When InPt (space group P6₃/mmc) is calculated with r²SCAN with the RPA's correction, the average vacancy-set energy with RPA correction is 1.82 eV. We ran DFT-r2SCAN on the (10-14) surface of CdGa2SnO6 (space group R3) and found that its specific surface energy is 1.11 J/m^2. We ran DFT-r2SCAN on HfIr₂Si (space group Cmcm) and found that its net magnetic moment μ is 0.00 μ_B/atom. When ThB4 (space group P4/mbm) is calculated with DFT-r2SCAN, the modulus of elasticity in shear is 187 GPa and the Young's modulus of elasticity is 431 GPa. Measurements on it find a Young's modulus of 148 GPa (ThB4 type). When BeHg₃Se₄ (001) (space group I-42m) is calculated with band alignment in G0W0 (on r²SCAN's bands), the IP (G0W0, most stable surface) is 6.03 eV and the EA (G0W0) is 5.28 eV. When the (11-22) surface of Hf5Al3N (space group P63/mcm) is calculated with DFT-r2SCAN, the work function is 3.76 eV. We ran DFT-r2SCAN on MoBa₂N₃ (010) (space group Cmce) and found that its work function is 2.33 eV. We ran r²SCAN+rVV10 on Zn₅Au₅Pr₂ (space group Pmmm) and found that its density is 11.72 g/cm3, its decomposition energy (negative if stable) is 11 meV per atom and its total DOS at the Fermi energy is 0.48 per eV per atom. We ran DFT-HSE06 on K₃OBr (space group Pm-3m) and found that its calculated bandgap energy is 2.20 eV. When Ti₈RhAl₇N₁₆ (space group P-1) is calculated with DFT-r2SCAN (remark: the magnetic order is undecided), the largest atomic magnetic moment is 0.26 μB, the μ0M is 0.00 T, the magnitude of the spin polarisation P at the Fermi energy is 0.00 % and the ferromagnetic stabilization energy relative to the lowest competing magnetic order is -2 meV per magnetic atom. We ran DFT-r2SCAN on Nb₃HfC₄ (space group Cmmm) and found that its mean atomic volume is 11.5 A^3/atom. We ran G₀W₀@r²SCAN on CdCa₄O₅ (space group I4/m) and found that its calculated smallest vertical QP gap minus fundamental QP gap (G₀W₀ without e–h interaction) is 0.43 eV. We ran r²SCANh on Al₇In₂₄BiN₃₂ (space group P1) and found that its net magnetic moment μ is 0.00 μ_B/atom. We ran DFT-r2SCAN on Cu₂Mg₂Ca (010) (space group Cmmm) and found that its specific surface energy is 0.74 J/m^2. When Sc3SbSe2 (space group Immm) is calculated with DFT-r2SCAN, the compression modulus is 80 GPa. We ran DFT-r2SCAN on FeMn₄Ge (space group Cm) and found that its mean atomic volume is 13.4 A^3/atom.